Computed values

With HSE06, we obtain for TlIn2PaBr8 in No. 10 a calculated band gap of 1.5 eV.

With HSE06, we obtain for Mg2SiO4 in No. 122 a calculated band gap of 6.4 eV. Measurements on Mg2SiO4 (forsterite, Pnma) find a band gap of 8.8 eV (298 K, approximate value).